DFT results

Formula & Space group & System & Functional & Result \\
\hline
WCr$_{3}$ & Immm & - & PBEsol & volume per atom 12.4 Å^3/atom \\
Ga5NPAs3 & Cm & at 4 GPa & PBEsol & theoretical band gap E$_{g}$ 0.00 eV \\
PF3 & P63mc & at 4 GPa & r2SCAN+D3(BJ) & theoretical direct gap E$_{g}$,dir 6.460 eV \\
Tl$_{2}$Ni$_{2}$PtIrTi$_{2}$ & P-4m2 & - & PBEsol & average DOS within approximately ±0.2 eV of the Fermi level 0.897 states/eV per atom \\